Calculated properties

When a neutral W vacancy in ZrTiW2Si8 [C222] (24-atom cell, from the pure elements) is calculated with r2SCAN, the defect formation enthalpy ΔHf is 2.78 eV.
We ran r2SCAN+SOC on the neutral point defect V_Hf (site 1 of 4) in orthorhombic C3Hf4N3Zr2 [Pmm2] (24-atom supercell, referenced to the pure elements) (remark: doubtful: it includes the strain energy of another functional's geometry) and found that its defect formation enthalpy ΔHf is 6.19 eV.
We ran r2SCAN on the neutral point defect V_Al in cubic AlIrPdZr [F-43m] (32-atom supercell, referenced to the pure elements) and found that its defect formation enthalpy ΔHf is 2.54 eV.
When the neutral point defect Ta_Al in tetragonal AlTaY [P4/nmm] (24-atom supercell, referenced to the pure elements) is calculated with r2SCAN, the defect formation enthalpy ΔHf is 2.23 eV.
We ran PET-OMAD-S (machine-learned potential) on the neutral point defect V_Cu in tetragonal CsCu4Se3 [P4/mmm] (32-atom supercell, referenced to the pure elements) and found that its defect formation enthalpy ΔHf is 0.15 eV.
We ran r2SCAN+D3(BJ)-ATM on the neutral point defect Ga_In (site 1 of 4) in monoclinic ordered In0.5Ga0.5Se0.875Te0.125 [Pm] (32-atom supercell, referenced to the pure elements) and found that its defect formation enthalpy ΔHf is -0.09 eV.
When a neutral Zr-on-Hf antisite in HfZrCGe [P-6m2] (32-atom cell, from the pure elements) is calculated with optB86b-vdW (remark: doubtful: it includes the strain energy of another functional's geometry), the defect formation enthalpy ΔHf is -0.02 eV.
When the neutral point defect V_O (site 4 of 4) in trigonal ordered Mg0.125Cd0.125Zn0.75O [P3m1] (32-atom supercell, referenced to the pure elements) is calculated with HSE06 (remark: doubtful: it includes the strain energy of another functional's geometry), the defect formation enthalpy ΔHf is 3.44 eV.